SiO$_{2}$ (silicon dioxide) [#122]
functional: r2SCAN meta-GGA
E$_{form}$: -2.93 eV atom⁻¹
measured: SiO2 (cristobalite): formation enthalpy -909.5 kJ/mol (298 K)

Si$_{6}$Zr [#63]
functional: r2SCAN meta-GGA
E$_{form}$: -0.25 eV atom⁻¹

Ca$_{3}$Se$_{5}$Si [#57]
functional: r2SCAN meta-GGA
E$_{form}$: -1.70 eV atom⁻¹

CsBO$_{2}$ (cesium metaborate) [#140]
functional: r2SCAN meta-GGA
E$_{form}$: -2.28 eV atom⁻¹
measured: CsBO2 (R-3c): formation enthalpy -972 kJ/mol (298 K)

Ti3W2B4C3 [P-6m2]
functional: r2SCAN meta-GGA
E$_{form}$: -0.74 eV atom⁻¹

Al$_{6}$La$_{6}$O$_{35}$Re$_{2}$Sr$_{9}$Tc$_{2}$ [#12]
functional: r2SCAN meta-GGA
E$_{form}$: -3.10 eV atom⁻¹

SrC$_{2}$ (strontium dicarbide) [#64]
functional: r²SCAN+rVV10
E$_{form}$: -0.14 eV atom⁻¹
measured: SrC2 (tetragonal, I4/mmm): formation enthalpy -84.5 kJ/mol (298 K)

CuOSc [#129]
functional: r2SCAN meta-GGA
E$_{form}$: -2.02 eV atom⁻¹

Na3Li3Cu5F21 [P321]
functional: r²SCAN+U
E$_{form}$: -2.17 eV atom⁻¹

N$_{4}$SiZn$_{4}$ [#36]
functional: r2SCAN meta-GGA
E$_{form}$: -0.34 eV atom⁻¹

HfK$_{5}$NO$_{3}$ [#2]
functional: r2SCAN meta-GGA
E$_{form}$: -1.64 eV atom⁻¹

BeMgS$_{3}$Zn [#8]
functional: r²SCAN+rVV10
E$_{form}$: -1.27 eV atom⁻¹

CuFeO$_{5}$Rh$_{2}$ [#160]
functional: r²SCAN+U
E$_{form}$: -1.11 eV atom⁻¹

GaO$_{6}$SnTa [#102]
functional: r²SCAN+rVV10
E$_{form}$: -2.45 eV atom⁻¹

AgCrCuFeO$_{4}$ [#10]
functional: r²SCAN+U
E$_{form}$: -1.44 eV atom⁻¹

OS$_{3}$Sn$_{2}$ [#11]
functional: r²SCAN+rVV10
E$_{form}$: -0.79 eV atom⁻¹

BaCo$_{2}$O$_{4}$ [#88]
functional: r2SCAN meta-GGA
E$_{form}$: -1.73 eV atom⁻¹

Ni$_{8}$Si$_{2}$V [#71]
functional: r2SCAN meta-GGA
E$_{form}$: -0.36 eV atom⁻¹

AuMg [#141]
functional: r2SCAN meta-GGA
E$_{form}$: -0.53 eV atom⁻¹

AcFeGe2 [Cmcm]
functional: r2SCAN meta-GGA
E$_{form}$: -0.49 eV atom⁻¹

As$_{2}$O$_{5}$PtSr [#62]
functional: r2SCAN meta-GGA
E$_{form}$: -1.72 eV atom⁻¹

NZnZr [#51]
functional: r2SCAN meta-GGA
E$_{form}$: -1.26 eV atom⁻¹

Fe$_{17}$O$_{24}$ [#8]
functional: r²SCAN+U
E$_{form}$: -1.63 eV atom⁻¹

HgNaTi [#2]
functional: r2SCAN meta-GGA
E$_{form}$: -0.13 eV atom⁻¹